First-principles data

Q: What does r2SCAN meta-GGA give for Mg2V2O7 (magnesium pyrovanadate) (space group C2/m, #12)?
A: The 1D u_rms(Mg) at 0 K is 0.054 Å, the 1D u_rms(V) at 0 K is 0.041 Å and the 1D u_rms(O) at 0 K is 0.063 Å.